Simulation summary

According to DFT-HSE06, Pb substituting for Ga (Pb_{Ga}) in hexagonal GaN (charge state -1) has an on-site force constant of Pb (in any direction) of 14.6 eV/Å².